Computed values

crystal & method & minimum adsorbate–surface Ti–Si distance [Å] & shortest Ti(adsorbate)–Ti(surface) bond length [Å] & minimum adsorbate–surface N–Si distance [Å] & longest Ti–N bond in the adsorbed species [Å] & longest C–N bond in the adsorbed species [Å] \\
\hline
Ti(N(CH3)2)2 adsorbed on Si-terminated C54-TiSi2(111) & rev-vdW-DF2 & 2.55 & 2.69 & 1.87 & 2.29 & 1.48 \\